Simulation summary

Nb2V4N3 (C2) was studied in LDA (remark: doubtful: it includes the strain energy of another functional's geometry), where its Nb2N–V2N mixing energy (P-31m endmembers as reference) equals 62.88 meV per atom.